DFT results

compound, space group, system, theory, remark, result
CaIr2GaGe(001) surface, I4mm, -, r2SCAN meta-GGA, "on the first side of (001), next to Ca, Ga and Ir", barrier to splitting gaseous N2 in r2SCAN 4.08 eV; barrier to splitting adsorbed N2 in r2SCAN 4.33 eV; transition-state energy for splitting N2 in r2SCAN 4.078 eV; energy of N2's fragments side by side in r2SCAN 2.63 eV
Hf5CSb3, P6_3/mcm, -, r2SCAN meta-GGA, -, shear modulus 63 GPa; Young's modulus 164 GPa
CuGaO2, P2_1, -, r2SCAN meta-GGA, -, magnetic moment 0.00 μB per atom
MgZn2S3, Cmc2_1, -, HSE06 hybrid DFT, -, magnetic moment 0.00 μB per atom
Sr17ScCu18P18(10-10) surface, P-3m1, -, r2SCAN meta-GGA, -, work function 3.05 eV
Ti3InB, Pm-3m, treated as non-magnetic, r2SCAN meta-GGA, -, formation energy -0.47 eV per atom
SrZnB2O5, C2, -, r2SCAN meta-GGA, -, formation energy -2.61 eV per atom
MgB9N, R-3m, Au(i) center, "the study of a defect (r2SCAN, against HSE06's band edges)", -, "defect's formation energy in mid-gap, under the growth that favours it 5.60 eV; interstitial's formation energy in mid-gap, from its element 5.60 eV"
La3Mg3Ru2, P4/mmm, -, r2SCAN meta-GGA, -, bulk modulus 50 GPa
half-Heusler MgNiSb, F-43m, -, r2SCAN+rVV10, -, density 6.26 g/cm³; cohesive energy 3.61 eV/atom; states at Fermi level 0.469 per eV per atom
α-NaAlO2, -, -, r2SCAN meta-GGA, -, bulk modulus 150 GPa
Ba3Zn2Ga, C2/c, -, r2SCAN meta-GGA, -, magnetic moment 0.00 μB per atom
V2InC, P63/mmc, -, GGA-PBEsol, -, mean surface energy of the equilibrium shape 2.014 J/m²; share of the equilibrium shape on its main form of face 40 %; flatness of the equilibrium shape 1; elongation of the equilibrium shape 1.02; sphericity of the equilibrium shape 0.93; formation energy of a 5 nm particle -0.222 eV per atom
CeTe2S, Cmcm, -, r2SCAN+rVV10, -, formation energy -1.40 eV per atom
MgNiIn, Fddd, "(012) surface, no spin", GGA-PBEsol, -, work function 3.92 eV
LiGaSe2(100) surface, Pna2_1, -, r2SCAN+rVV10, -, surface energy 0.54 J/m²
Cs2CdS2, Ibam, -, G0W0 with spin-orbit coupling, -, calculated band gap 4.09 eV
CaRh2Si, P6_3/mmc, -, r2SCAN meta-GGA, -, mean energy of a set of vacancies 1.53 eV
ZrCuGeAs, P4/nmm, -, r2SCAN meta-GGA, -, magnetic moment 0.00 μB per atom
W2Si, Fddd, -, r2SCAN meta-GGA, -, volume 14.4 Å³ per atom
Fe3Ir2(001) surface, C2/m, -, r2SCAN meta-GGA, -, surface energy 2.67 J/m²
TiFeSb, F-43m, treated as non-magnetic, r2SCAN meta-GGA, -, calculated band gap 0.00 eV
LiCaN, Pnma, -, r2SCAN meta-GGA, -, calculated least direct gap 1.91 eV
Ti3PtC(010) surface, Imma, -, r2SCAN meta-GGA, -, surface energy 2.45 J/m²
YPd2Cu2Ag(010) surface, Imm2, -, r2SCAN meta-GGA, -, work function 3.89 eV
Heusler Pd2MnSb, Fm-3m, -, r2SCAN meta-GGA, -, formation energy -0.45 eV per atom
TiCu3, Pm-3m, -, r2SCAN+rVV10, -, volume 12.9 Å³ per atom
Bi3TaO7, P-1, -, r2SCAN meta-GGA, -, bulk modulus 84 GPa
AlSiTe, R-3m, -, r2SCAN meta-GGA, -, energy of the cheapest swap of two unlike atoms 1.23 eV
cubic SrF2, -, -, r2SCAN meta-GGA, -, magnetic moment 0.00 μB per atom
HfCuGe(11-20) surface, P-62m, -, r2SCAN meta-GGA, -, surface energy 1.68 J/m²
Hf7SiO16, P1, interstitial Si, r2SCAN meta-GGA, -, volume that one added Si atom takes up 38.6 Å³; change of the cell's net moment with one Si atom added 2 μB